Simulation summary

Q: What does r2SCAN+rVV10 give for CrHfCN in P21/c (remark: doubtful: it includes the strain energy of another functional's geometry)?
A: The energy difference ΔE with respect to the I-4m2 ordered configuration is 1.962 meV per atom.

Q: What does HSEsol give for Y2Zr2O7 in Fd-3m?
A: The computed minimum vertical band gap is 4.421 eV.

Q: What does r2SCAN give for In2AlGaSe4 in P1 (+1.6% biaxial strain in the (010) plane, other dimensions held)?
A: The CBM effective mass is 0.21 m₀.

Q: What does PET-OMat-S (machine-learned potential) give for MgLaFe2Sb2 in P-3m1?
A: The lowest zone-centre optic mode frequency (negative when imaginary) is 83.53 cm⁻¹.

Q: What does r2SCAN give for BaRu2Ge2 in Fddd (at 1.5 GPa)?
A: The near-Fermi-level density of states (DOS, window half-width ≈ 0.2 eV) is 0.267 states/eV per atom.

Q: What does SCAN+rVV10 give for VMo2Si3C6 in P3m1 (remark: doubtful: the cell isn't fully relaxed)?
A: The ΔH_f is 0.04 eV per atom.

Task: estimate the PBEsol result for Ti2Fe2Ir2AlGa in P-4m2.
Answer: incompressibility 235 GPa

Q: What does SOGGA give for W11Ru in Immm?
A: The V/N is 15.5 Å³/atom.